First-principles data

Compound & Symmetry & System & Theory & Remark & Result \\
\hline
Hf5Mn4Ru & P4/mmm & (110) surface, 6.7 Å film & r²SCAN & - & DOS within ~0.2 eV of E$_F$ 0.903 states/eV per atom; spin polarization around the Fermi energy -44.31 %; highest spin magnetic moment among all atomic sites 3.639 μB \\
Pt$_3$TeSe$_2$S$_3$ & Cm, #8 & - & TM & doubtful: it includes the strain energy of another functional's geometry & heat of formation -0.36 eV atom⁻¹ \\
Ga3Al2PSb4 & R3m & (11-20) surface, 6.4 Å film & HSE06 & - & theoretical minimum direct energy gap 0.785 eV \\
Nb$_3$WS$_8$ & Cm, #8 & substitutional vanadium on the Nb site (site 2 of 3), sublattice concentration 1/9 & MS-PBEl & doubtful & net spin magnetic moment per cell 2.843 μB \\
NbRh$_5$ & Cmmm, #65 & (100) slab, 5.7-Å-thick slab & LDA & - & vacuum work function 4.82 eV \\
L12 FePt3 & Pm-3m & Si substituting for Fe, 1 in 8 & PET-OMat-S (machine-learned potential) & not the ground state & substitution energy E$_{sub}$ -0.35 eV \\
Ti5In & Amm2 & (010) surface, 8.8 Å film & MACE-MPA-0 (machine-learned potential) & - & surface energy 1.58 J m⁻² \\
Cs2CaF4 & I4/mmm & (001) surface, 14.7 Å film & HSE06 & - & surface energy 0.13 J m⁻² \\